ωB97X-D3(BJ) gives the product complex of the gas-phase ligand exchange ReCl5 + BH3 → ReHCl4 + BH2Cl (triplet) a Re–Cl separation for the bond that undergoes scission in the reaction of 3.78 Å, a Re-Cl Mayer bond order (bond broken by the reaction) of 0.04, a B–H separation for the bond that undergoes scission in the reaction of 2.51 Å, a B-H Mayer bond order (bond broken by the reaction) of 0.00, a distance between the Re and H atoms that become bonded in the reaction of 1.63 Å and a MBO(Re–H) for the bond formed during the reaction of 0.91.

ωB97X-D3(BJ) predicts that the product complex for the gas-phase ligand-exchange reaction ReCl5 + Al(CH3)3 → Re(CH3)Cl4 + Al(CH3)2Cl (triplet multiplicity) has a Re–Cl separation for the bond that undergoes scission in the reaction of 2.55 Å, a Re-Cl Mayer bond order (bond broken by the reaction) of 0.52, an Al–C separation for the bond that undergoes scission in the reaction of 3.62 Å, an Al-C Mayer bond order (bond broken by the reaction) of 0.00, a distance between the Re and C atoms that become bonded in the reaction of 2.09 Å and a MBO(Re–C) for the bond formed during the reaction of 1.11.